First-principles data

Within r2SCAN shifted to the HSE06 gap with spin–orbit coupling, PbSrBr₄ (space group C2/m) is found to have a n∞ of 1.99, an ion-clamped dielectric constant of 3.98, a refractive index at a wavelength of 589 nm of 2.08, a static electronic birefringence of 0.089, a birefringence at 589 nm of 0.107 and an Abbe value of 14.
InNpO₆H₂ (space group P1̄) was studied in DFT-r2SCAN, where its hole effective mass along a direction 14° from [011̄] equals 1.4 m₀, its hole effective mass at 15° from the a axis equals 3.4 m₀ and its hole effective mass along a direction 18° from [11̄1̄] equals 4.3 m₀.
Within r2SCAN+rVV10, Rb3Ce3ThSe8 (space group R-3m) is found to have an E_hull of 22 meV/atom, an E_coh per atom of 4.90 eV atom⁻¹, a ρ_calc of 4.88 g cm⁻³ and a spin-orbit-corrected formation energy per atom of -2.000 eV atom⁻¹.
CoSr₂SbO₆ (space group P2₁/c) was studied in r2SCAN+U shifted to the HSE06 gap, where its RI at 589 nm (along b) equals 2.12, its n(589 nm) at 4° from the a axis equals 2.13 and its n(589 nm) nearly ⊥ ab equals 2.39.
MoSc₃O₇ (space group C222₁) was studied in r2SCAN+U, where its occupation n_3d per Sc atom equals 1.1, its VBM-referenced center of mass of the occupied Sc 3d partial DOS equals -3.62 eV, its occupation n_4d per Mo atom equals 3.4, its VBM-referenced center of mass of the occupied Mo 4d partial DOS equals -4.98 eV, its occupation n_2p per O atom equals 4.9 and its VBM-referenced center of mass of the occupied O 2p partial DOS equals -3.43 eV.
Within r2SCAN+rVV10, RaGa2Se4 (space group Cccm) is found to have a Vzz(Ra) of 13.4 ×10²¹ V/m², an asymmetry parameter η of the Ra EFG tensor of 0.16, a Vzz(Ga) of -1.67 ×10²¹ V/m², an asymmetry parameter η of the Ga EFG tensor of 0.25, a magnitude of the Ga quadrupole coupling constant of 6.89 MHz and a highest ν_NQR(Ga) of 3.48 MHz.
Within DFT-r2SCAN, lithium beryllium phosphate (LiBePO₄) (space group R3) is found to have a cell volume per atom of 9.7 Å3/atom.
Within DFT-r2SCAN, SrLuCuSe3 (space group Cmcm) is found to have a mh* (∥ a) of 0.46 m₀, a c-axis hole effective mass of 0.94 m₀ and an effective mass of holes in the b direction of 1.8 m₀.
CsZnPO4 (space group Pna21) was studied in r2SCAN shifted to the HSE06 gap, where its direct optical absorption onset E_onset at 1 μm⁻¹ equals 6.84 eV, its computed absorption edge offset above Eg equals 0.86 eV, its direct optical absorption onset E_onset at 10 μm⁻¹ equals 7.56 eV, its optical absorption coefficient for vertical transitions at a wavelength of 589 nm equals 0.00 per μm and its maximum theoretical PV efficiency for a 0.5-micrometer-thick absorber (direct absorption only) equals 0.0 %.
Within DFT-r2SCAN, SnAu₃Mg₂ (space group P4/mmm) is found to have a width of the hyperbolic region of 0.00 eV and an absorptive part ε2 of the interband dielectric function averaged from 800 to 2500 nm of 66.
Within DFT-r2SCAN, Sr3Zn3In (space group C2/m) is found to have a cell volume per atom of 29.4 Å3/atom.
Within r2SCAN+U+rVV10 shifted to the HSE06 gap, VTl₂Br₅Cl (space group I4mm) is found to have a n∞ of 2.39, an ion-clamped dielectric constant of 5.69, a refractive index at a wavelength of 589 nm of 2.87, a static electronic birefringence of 0.224, a birefringence at 589 nm of 0.182 and a direct optical absorption onset E_onset at 1 μm⁻¹ of 1.63 eV.
Pt₁₂Mn₃W (space group P4/mmm) was studied in DFT-r2SCAN, where its first-neighbor distance r(Mn–Pt) equals 2.73 angstrom, its nearest-neighbour spacing d(Pt–Pt) equals 2.74 angstrom and its first-neighbor distance r(W–Pt) equals 2.74 angstrom.
LaMn₂CmO₆ (space group Pmc2₁) was studied in r2SCAN+U, where its conduction-band effective mass along a equals 0.46 m₀, its me* along b equals 2.6 m₀ and its me* along c equals 3.2 m₀.
Within r2SCAN+U, V₃Sr₂O₉ (space group P2₁/c) is found to have an occupation n_3d per V atom of 2.9, a VBM-referenced center of mass of the occupied V 3d partial DOS of -4.13 eV, an occupation n_2p per O atom of 4.9 and a VBM-referenced center of mass of the occupied O 2p partial DOS of -3.33 eV.
Within r2SCAN+rVV10, Bi₅AgS₈ (space group F4̄3m) is found to have a ⟨V_Bader⟩(Ag) of 24.9 Å³, a ⟨V_Bader⟩(Bi) of 23.2 Å³ and a ⟨V_Bader⟩(S) of 30.7 Å³.
Within DFT-r2SCAN, In₅RhDy (space group P4/mmm) is found to have a first-neighbor distance r(Rh–In) of 2.74 angstrom, a nearest-neighbour spacing d(In–In) of 2.96 angstrom and a first-neighbor distance r(Dy–In) of 3.22 angstrom.
Within DFT-r2SCAN, Au₂Pd₄Y (space group I4/mmm) is found to have an average partial charge on yttrium by Bader partitioning of 1.87 e, an average partial charge on palladium by Bader partitioning of -0.33 e and an average partial charge on gold by Bader partitioning of -0.27 e.
Within DFT-r2SCAN, Al₄CuPd₃Ca₂ (space group P4̄m2) is found to have a magnitude of the Cu quadrupole coupling constant of 18.2 MHz and a highest ν_NQR(Cu) of 9.11 MHz.
Within r2SCAN+U, ULiBrF₄ (space group C2/m) is found to have a cell volume per atom of 18.0 Å3/atom.
Zr2Ti2C3 (space group C2/m) was studied in DFT-r2SCAN (remark: metallic, and in good metals electrons carry most of the heat), where its Wiedemann–Franz electronic thermal conductivity at 300 K equals 31 W/m·K, its bulk modulus divided by modulus of rigidity equals 1.32, its longitudinal wave velocity equals 8.18 km s⁻¹, its transverse wave speed cT equals 5.02 km s⁻¹, its vm equals 5.54 km s⁻¹, its Debye temperature equals 694 K and its minimum lattice contribution to the thermal conductivity equals 1.8 W/m·K.
Within r2SCAN shifted to the HSE06 gap with spin–orbit coupling, UPbNa₂O₆ (space group R3) is found to have an ordinary index no at 589 nm (E ⊥ c) of 2.27 and a RI at 589 nm (along c) of 2.26.
Zn₈Zr (space group I4/mmm) was studied in DFT-r2SCAN (remark: elastically unstable), where its ρ_calc equals 7.49 g cm⁻³.
Within r2SCAN+rVV10, TaSeBr (space group C2/m) is found to have a first-neighbor distance r(Ta–Se) of 2.57 angstrom and a first-neighbor distance r(Ta–Br) of 2.70 angstrom.